r2SCAN run on La2ScCu in P4mm finished: bulk modulus −V(∂P/∂V) = 36.1 GPa
r2SCAN run on LuBiO4 (lutetium bismuth oxide) in #88 finished: bulk modulus −V(∂P/∂V) = 143 GPa
r2SCAN+rVV10 run on AuBaSbSe3 in #11 finished: bulk modulus −V(∂P/∂V) = 37.2 GPa
r2SCAN run on ordered Hf0.5Ti0.5Pd3 in #123 finished: bulk modulus −V(∂P/∂V) = 195 GPa
r2SCAN run on Nb15MoO41 in C2 finished: bulk modulus −V(∂P/∂V) = 170 GPa
r2SCAN run on Ti6InC (titanium indium carbide) in #148 finished: bulk modulus −V(∂P/∂V) = 125 GPa
r2SCAN+rVV10 run on Y6RhTe5 (yttrium rhodium telluride) in #12 finished: bulk modulus −V(∂P/∂V) = 53.3 GPa
r2SCAN run on Ti2TaVC4 (titanium tantalum vanadium carbide) in #10 finished: bulk modulus −V(∂P/∂V) = 283 GPa
r2SCAN run on ordered Hf0.875Ti0.125O2 in #2 finished: bulk modulus −V(∂P/∂V) = 190 GPa
r2SCAN run on CaTi2WO8 (calcium titanium tungsten oxide) in #12 finished: bulk modulus −V(∂P/∂V) = 46.7 GPa
r2SCAN run on LiTiO(PO4) in P-1 finished: bulk modulus −V(∂P/∂V) = 85.7 GPa
r2SCAN run on NaYP2O7 (sodium yttrium pyrophosphate) in #4 finished: bulk modulus −V(∂P/∂V) = 30.6 GPa